Calculated properties

Within revTPSS, zinc-blende CdSe [F-43m, No. 216] is found to have a relative energy vs. the wurtzite polymorph of 1.93 meV/atom.